Simulation summary

formula; space group; method; high-frequency dielectric constant ε_∞; lowest optical phonon frequency ω_opt(Γ) [cm-1]; highest zone-centre phonon wavenumber with the longitudinal-optical (LO) correction [cm-1]
scandium niobate (ScNbO4); I-4; DFT (r2SCAN); 5.15; 67; 844
beryllium silicon nitride (BeSiN2); Pna21; DFT (r2SCAN); 4.23; 184; 1115